We ran r²SCAN+rVV10 on rev-vdW-DF2 geometries on an ordered monolayer of the phosphonic acid C6H7O3P (R-PO(OH)2 → RPO3H* + ½ H2, R = phenyl) on clean Pt(111) single-crystal surface (4.28 molecules per nm², 2 per cell) (remark: this kind of calculation missed its lab check; such changes were mostly too negative) and found that its WF shift vs. uncoated substrate is -2.17 eV.

We ran PBEsol on the band of the skeletal bend at N bonded to two C and Hf (mixed with the skeletal bend at Hf bonded to N and three O; one mode per cell) at the reacting site after the step (O)2Hf(NEtMe)2* + H2O → (O)2Hf(NEtMe)(OH)* + HNEtMe (earlier: Hf(NEtMe)4 binds at O-H and loses NEtMe as HNEtMe, then the grafted group loses NEtMe as HNEtMe to another O-H) on amorphous SiO2 with 4.1 OH per nm² (1.5 nm² cell) (remark: not checked against measurements; one small patch, and a learned potential made the glass; the product may have lower forms; rough, from few k-points) and found that its IR intensity per cell summed over both in-plane directions is 19 km/mol.

When β-Si3N4(0001) terminated with 6.0 OH and 6.0 NH per nm², at an adsorbed HCl coverage of 5.3 per nm² (1.50 nm² cell) is calculated with r²SCAN+rVV10 (remark: a rebuilt layer, which a real surface needn't reach; the starting surface has a lower form), the mean Bader charge of added H bonded to 1 N is 0.47 e and the mean bonded H-N interatomic distance, added H attached to 1 N is 1.031 angstrom.

We ran PBE0-D3(BJ)//ωB97X-D3(BJ) on the vapor-phase abstraction reaction of Al(C2H5)3 with hydrogen atoms producing Al(C2H4)(C2H5)2 and H2 (remark: the same calculation in ωB97M-V missed its lab check on activation energies) and found that its activation enthalpy at 298 K relative to the separated reactants on the doublet surface is -14.0 kJ/mol.